orthorhombic I1 Sb1 Se1 in #62, absolute temperature 600 K | r2SCAN+rVV10 | κ_ph ∥ b: 1.4 W/m·K
Y5Zr3Ni16As12 in P-62m | GGA-PBEsol | phonon energy ħω below which 50% of the resistivity ρ(77 K) arises: 15 meV
NbO2I in Pnma | HSE06 + spin-orbit coupling | intrinsic electron or hole concentration at 900 K: 6.3e+15 cm^-3
ZnMn4O8 in R-3m | r2SCAN+U | vibrational free energy at 50 K: 71 meV per atom | vibrational free energy at 100 K: 70 meV per atom | vibrational free energy at 200 K: 63 meV per atom | vibrational free energy at 298 K: 49 meV per atom | vibrational free energy at 600 K: -28 meV per atom | vibrational free energy at 1000 K: -185 meV per atom
monoclinic Bi2 O5 P1 in #15 | r²SCAN | average self-force constant of Bi: 183 N/m | average self-force constant of P: 946 N/m | average self-force constant of O: 272 N/m
L10 MnIr in P4/mmm, at 600 K | r²SCAN (remark: metallic, and in good metals electrons carry most of the heat; by PBEsol, their part is 78 W/(m K) at 300 K; the lattice part leaves out scattering by electrons, so may be too high) | lattice thermal conductivity: 8.0 W/m·K | monoisotopic lattice thermal conductivity: 8.0 W/m·K | phonon thermal conductivity κ_ph in grains of size 100 nm: 6.0 W/m·K | thermal diffusivity α (lattice only): 2.7 mm²/s | C_V per unit volume: 3.00 MJ/(m³ K) | mode-heat-capacity-weighted average anharmonic linewidth as a percentage of frequency: 1.7
orthorhombic BaTb₂O₄ (barium terbium oxide) in #62, absolute temperature 300 K | r²SCAN | lattice thermal conductivity: 5.3 W/m·K | monoisotopic lattice thermal conductivity: 5.4 W/m·K | phonon thermal conductivity κ_ph in grains of size 100 nm: 3.7 W/m·K | thermal diffusivity α (lattice only): 2.4 mm²/s | C_V per unit volume: 2.25 MJ/(m³ K) | mode-heat-capacity-weighted average anharmonic linewidth as a percentage of frequency: 2.4
triclinic CuC₂NH₂Br in #2 | r2SCAN+rVV10 and r2SCAN | wavenumber of the most intense infrared band: 1442 1/cm | band strength A of the most intense IR absorption: 159 km/mol | ΣI_IR: 393 km/mol | max. polar LO freq.: 3177 1/cm
Ge2TeSe in Pm, at 300 K | r2SCAN+rVV10 | median v_g of heat-carrying phonons along the κ_max direction: 1.5 km s⁻¹ | median relaxation time of heat-carrying phonons along the highest-κ direction: 5.8 ps
rhombohedral MgZrN₂ (magnesium zirconium nitride) in #166 | r²SCAN | ion-clamped dielectric constant: 7.69 | ε_ion: 41.6 | refr. index: 2.77 | birefringence Δn: 0.416 | reflectivity below the band gap: 0.221 | electronic polarisability: 7.56 Å³ per formula unit
ScInTe3 in Cmc21, electrons | r2SCAN + spin-orbit coupling (remark: The undoped crystal's own electrons and holes change the coefficient by 10 μV/K or more up to 10¹⁸ per cm³ at 600 K and up to 10¹⁹ at 900 K, and the second set's often at heavier doping and lower temperature too. Those values hang on the gap, and on giving electrons and holes the same relaxation time. r2SCAN usually makes a gap too narrow. HSE06 gives these bands a gap of 0.86 eV) | Seebeck coefficient at 600 K and a carrier concentration of 1e+18 cm⁻³: -404 μV K⁻¹ | Seebeck coefficient at 600 K and a carrier concentration of 1e+19 cm⁻³: -421 μV K⁻¹ | Seebeck coefficient at 600 K and a carrier concentration of 1e+20 cm⁻³: -228 μV K⁻¹ | Seebeck coefficient at 600 K and a carrier concentration of 1e+21 cm⁻³: -67 μV K⁻¹
orthorhombic Sr₂ZnO₃ (strontium zinc oxide) in #62, electrons in the conduction band | HSE06 + spin-orbit coupling | peak thermoelectric power factor per relaxation time at 300 K: 2.4 ×10¹⁰ W/(m K² s) | peak thermoelectric power factor per relaxation time at 600 K: 6.8 ×10¹⁰ W/(m K² s) | peak thermoelectric power factor per relaxation time at 900 K: 12 ×10¹⁰ W/(m K² s)
YAs3O9 in Cc | r²SCAN | max. EO coefficient r_ij: 1.90 pm/V | (n³r)_max: 8.78 pm/V | highest n³r normalized by the relative permittivity in the field direction: 1.31 pm/V
trigonal Ag1 P2 S6 Sc1 in #163, electrons in the conduction band | r2SCAN + spin-orbit coupling | Seebeck coefficient at 900 K and a carrier concentration of 1e+18 cm⁻³: -800 μV K⁻¹ | Seebeck coefficient at 900 K and a carrier concentration of 1e+19 cm⁻³: -601 μV K⁻¹ | Seebeck coefficient at 900 K and a carrier concentration of 1e+20 cm⁻³: -402 μV K⁻¹ | Seebeck coefficient at 900 K and a carrier concentration of 1e+21 cm⁻³: -201 μV K⁻¹
triclinic BiTiNbO₆ (bismuth titanium niobium oxide) in #1 | r²SCAN | frequency of the strongest Raman-active phonon: 143 1/cm | percentage of the total Raman spectral area in the strongest line: 15 | Raman efficiency dS/dΩ of the most intense line: 620 ×10⁻⁹ per cm per sr | Raman scattering efficiency integrated over the whole spectrum: 4200 ×10⁻⁹ per cm per sr | average ion-clamped dielectric constant: 5.48
cubic Er₂Mn₂O₇ (erbium manganese oxide) in #227, absolute temperature 600 K | r2SCAN+U | cubic anharmonic force as a percentage of the harmonic force at classical thermal displacements: 18 | four-phonon scattering as a percentage of all scattering of heat-carrying phonons: 25 | tunnelling contribution as a percentage of thermal conductivity: 28
CaTaO2N in Pmc21, holes | r2SCAN + spin-orbit coupling | peak thermoelectric power factor per relaxation time at 300 K: 23 ×10¹⁰ W/(m K² s) | peak thermoelectric power factor per relaxation time at 600 K: 38 ×10¹⁰ W/(m K² s) | peak thermoelectric power factor per relaxation time at 900 K: 52 ×10¹⁰ W/(m K² s)
InSbS4 in P2/m, holes | r2SCAN + spin-orbit coupling (remark: The undoped crystal's own electrons and holes change the coefficient by 10 μV/K or more up to 10¹⁸ per cm³ at 600 K and up to 10¹⁹ at 900 K, and the second set's often at heavier doping and lower temperature too. Those values, of which some even have their sign reversed, hang on the gap, and on giving electrons and holes the same relaxation time. r2SCAN usually makes a gap too narrow. HSE06 gives these bands a gap of 1.13 eV) | Seebeck coefficient at 600 K and a carrier concentration of 1e+18 cm⁻³: 436 μV K⁻¹ | Seebeck coefficient at 600 K and a carrier concentration of 1e+19 cm⁻³: 442 μV K⁻¹ | Seebeck coefficient at 600 K and a carrier concentration of 1e+20 cm⁻³: 253 μV K⁻¹ | Seebeck coefficient at 600 K and a carrier concentration of 1e+21 cm⁻³: 112 μV K⁻¹
Cu3B7O13Br in F-43c | r²SCAN | Cu-projected ⟨ω_ph⟩: 181 1/cm | B-projected ⟨ω_ph⟩: 849 1/cm | O-projected ⟨ω_ph⟩: 617 1/cm | Br-projected ⟨ω_ph⟩: 92 1/cm
orthorhombic N1 O3 Sr2 Ta1 in #63 | r2SCAN + spin-orbit coupling | Seebeck tensor component S_aa at 900 K without doping: -414 μV K⁻¹ | S_b (undoped, 900 K): -417 μV K⁻¹ | Seebeck coefficient along c at zero doping and T = 900 K: -148 μV K⁻¹
BaAg2Se2 in P-3m1, holes | r2SCAN + spin-orbit coupling (remark: The undoped crystal's own electrons and holes change the coefficient by 10 μV/K or more up to 10¹⁸ per cm³ at 900 K, and the second set's often at heavier doping and lower temperature too. Those values hang on the gap, and on giving electrons and holes the same relaxation time. r2SCAN usually makes a gap too narrow. HSE06 gives these bands a gap of 1.50 eV) | Seebeck coefficient at 900 K and a carrier concentration of 1e+18 cm⁻³: 682 μV K⁻¹ | Seebeck coefficient at 900 K and a carrier concentration of 1e+19 cm⁻³: 500 μV K⁻¹ | Seebeck coefficient at 900 K and a carrier concentration of 1e+20 cm⁻³: 313 μV K⁻¹ | Seebeck coefficient at 900 K and a carrier concentration of 1e+21 cm⁻³: 160 μV K⁻¹
trigonal MgCd₇O₈ (magnesium cadmium oxide) in #156, absolute temperature 300 K | r²SCAN | κ_L along a in a single 100 nm grain: 3.7 W/m·K | b-axis lattice thermal conductivity of a single 100 nm grain: 3.7 W/m·K | lattice thermal conductivity along the c axis within a single 100 nm grain: 5.5 W/m·K
K2SrNb6Cl18 in R-3, at 300 K | r²SCAN | κ_ph ∥ a: 0.71 W/m·K | κ_ph ∥ b: 0.71 W/m·K | κ_L,c: 0.70 W/m·K
CuS2O7 in P-1 | r²SCAN | u_rms(O) along a at 298 K: 0.139 Å | rms vibrational amplitude of O in the b direction at 298 K: 0.130 Å | r.m.s. amplitude of thermal vibration of O along the c-axis at T = 298 K: 0.134 Å
triclinic Hf₃ZrO₈ (hafnium zirconium oxide) in #2, hole transport | HSE06 + spin-orbit coupling | peak thermoelectric power factor per relaxation time at 300 K: 15 ×10¹⁰ W/(m K² s) | peak thermoelectric power factor per relaxation time at 600 K: 30 ×10¹⁰ W/(m K² s) | peak thermoelectric power factor per relaxation time at 900 K: 41 ×10¹⁰ W/(m K² s)
hexagonal Ba₂RhTaO₆ (barium rhodium tantalum oxide) in #194, absolute temperature 300 K | r²SCAN | κ_L along a in a single 100 nm grain: 3.6 W/m·K | b-axis lattice thermal conductivity of a single 100 nm grain: 3.6 W/m·K | lattice thermal conductivity along the c axis within a single 100 nm grain: 3.1 W/m·K
tetragonal Ba3 In2 O5 Se1 in #123 | r²SCAN | ion-clamped dielectric constant: 4.78 | ε_ion: 27.3 | refr. index: 2.19 | birefringence Δn: 0.024 | reflectivity below the band gap: 0.139 | electronic polarisability: 27.8 Å³ per formula unit
tetragonal CdGa₂SnAs₄ (cadmium gallium tin arsenide) in #121, electrons in the conduction band | HSE06 + spin-orbit coupling | peak thermoelectric power factor per relaxation time at 300 K: 0.79 ×10¹⁰ W/(m K² s) | peak thermoelectric power factor per relaxation time at 600 K: 2.4 ×10¹⁰ W/(m K² s) | peak thermoelectric power factor per relaxation time at 900 K: 7.1 ×10¹⁰ W/(m K² s)
orthorhombic LaCrO₃, absolute temperature 600 K | r2SCAN+U | κ_ph ∥ a: 3.5 W/m·K | κ_ph ∥ b: 2.8 W/m·K | κ_L,c: 3.5 W/m·K
KTlO2 in R-3m | r²SCAN | phonon cutoff frequency: 449 1/cm | highest zone-centre LO frequency: 447 1/cm | arithmetic mean of the phonon frequencies: 227 1/cm | first-moment Debye temperature: 436 K | widest gap in the phonon density of states: 0 1/cm | zero-point energy: 42.3 meV per atom
orthorhombic As1 Mg1 Sb1 Sr2 in #36 | r2SCAN + spin-orbit coupling | Seebeck tensor component S_aa at 600 K without doping: -349 μV K⁻¹ | Seebeck tensor component S_aa at 900 K without doping: -257 μV K⁻¹ | S_b (undoped, 600 K): -162 μV K⁻¹ | S_b (undoped, 900 K): -45 μV K⁻¹ | Seebeck coefficient along c at zero doping and T = 600 K: -350 μV K⁻¹ | Seebeck coefficient along c at zero doping and T = 900 K: -304 μV K⁻¹
tetragonal SrCaZn₂F₈ (strontium calcium zinc fluoride) in #82, absolute temperature 300 K | r²SCAN | cubic anharmonic force as a percentage of the harmonic force at classical thermal displacements: 25 | four-phonon scattering as a percentage of all scattering of heat-carrying phonons: 20 | tunnelling contribution as a percentage of thermal conductivity: 34